Computed values

Task: estimate the HSE06 result for sodium yttrium chloride [R-3].
Answer: ΔEf -2.16 eV/atom